Simulation summary

formula; space group; case; experiment; theory; remark; result
Y7Li3Ge2S8; P1; -; -; r2SCAN, from the elastic constants; -; "vL (polycrystal) 5.34 km s⁻¹; S-wave velocity VS of the polycrystalline aggregate 3.19 km s⁻¹; Debye characteristic temperature from elastic data 374 K"
MoNbTaBAs; Cmcm; -; -; r2SCAN+rVV10; -; cell volume per atom 14.6 Å3/atom
Gd3Ca2Si3O13; P63/m; -; -; r2SCAN; -; "ρ 5.23 g cm⁻³; energy above the lowest-energy combination of other phases 43 meV/atom; cohesive energy 6.55 eV/atom"
beta′-MoO3; P21/c; -; MoO3 (Pnma): density = 4.69 g/cm³ (298 K); r2SCAN+U+rVV10; -; "ρ 4.69 g cm⁻³; energy above the lowest-energy combination of other phases -46 meV/atom"
NiPt; R-3m; (01-12) surface; -; r2SCAN; on (01−12), O next to Ni, H to Pt; "DFT-r2SCAN reaction barrier for H2O dissociation starting from the free molecule and clean surface 0.35 eV; energy barrier for H2O dissociation from the molecularly adsorbed state (r²SCAN) 0.90 eV; r2SCAN transition-state energy for H2O dissociation 0.35 eV; r2SCAN energy of H2O fragments coadsorbed on neighboring sites -0.19 eV"
GaRh12Co3; Im-3m; -; -; r2SCAN; -; calculated band gap 0.00 eV
HfCeO4; I41/a; (110) surface; -; r2SCAN; -; surface energy γ 1.20 J/m^2
InKO2; Pbca; -; -; r2SCAN; -; "elastic shear modulus 23 GPa; Young's modulus 57 GPa"
Na2C2O4; P-1; -; Na2C2O4 (P21/c): formation enthalpy = -1318 kJ/mol (298 K); r2SCAN+rVV10; -; E_form -1.67 eV/atom
MnV2F12; P21; -; -; r2SCAN+U+rVV10; -; bulk modulus B 22 GPa
Li3Ta5V3Fe3Co5Si8; R3m; (11-20) surface, no spin; -; r2SCAN; -; workfunction 3.99 eV
cesium-intercalated graphite (CsC8); P6222; -; -; r2SCAN+rVV10; -; net spin moment 0.00 μ_B/atom
TcB3O8; P21; -; -; r2SCAN+rVV10; -; cell volume per atom 12.1 Å3/atom
GeP2N4; Pna21; -; -; r2SCAN+rVV10; -; "ρ 3.75 g cm⁻³; energy above the lowest-energy combination of other phases -57 meV/atom; cohesive energy 4.78 eV/atom"
CaB2C4; Amm2; -; -; HSE06; -; E_form -0.28 eV/atom
Co4Ge3As; Pm; (101) surface; -; r2SCAN; -; surface energy γ 1.61 J/m^2
SrSiO4H2; Fdd2; -; -; HSE06; -; calculated band gap 6.91 eV
Mn3FeSi4; R3; -; -; r2SCAN; -; "elastic shear modulus 113 GPa; Young's modulus 282 GPa"
δ′-Ti2N; I41/amd; (100) surface; -; the study of adsorption in HSE06+D4 (starting from r2SCAN's structures); -; energy change on chlorine adsorption using the HSE06 hybrid functional with Grimme's D4 dispersion -3.00 eV
LiNiIrSi; F-43m; -; -; r2SCAN; -; calculated band gap 0.00 eV
Ni5Nb4O15; P-3; -; -; HSE06; -; "calculated direct gap Eg^dir 4.02 eV; ρ 5.91 g cm⁻³; energy above the lowest-energy combination of other phases 32 meV/atom"
BeSiB2P4; I-4; -; -; r2SCAN; -; ion-clamped dielectric constant (r²SCAN) 9.27
Cd2Zn4N3H6F9; Cmc21; (113) surface; -; r2SCAN; -; surface energy γ 0.44 J/m^2
Ni6GaGe2Sb; Pmc21; -; -; r2SCAN; -; bulk modulus B 160 GPa